Simulation summary

Zn diffusion along the Σ13 (320)[001] symmetric tilt grain boundary in fcc Cu by r²SCAN (remark: this method missed its lab check; may depend on the cell's width) -> activation energy for migration of the Zn interstitial or interstitialcy along [2-30] 1.43 eV